First-principles data

compound  symmetry  system  method  remark  surface energy [J/m2]
CuPd2Fe  P4/mmm  (110) face, 3.8 Å thick film  HSE06  doubtful: it includes the strain energy of another functional's geometry  1.47